Simulation summary

[r²SCAN] CaMgSn (#189): ε″ (interband, 0.5 eV) = 0.81, ε″ (interband, 0.75 eV) = 0.69, ε″ (interband, 1 eV) = 0.79, ε″ (interband, 1.25 eV) = 1.6, ε″ (interband, 1.5 eV) = 17, ε″ (interband, 2 eV) = 37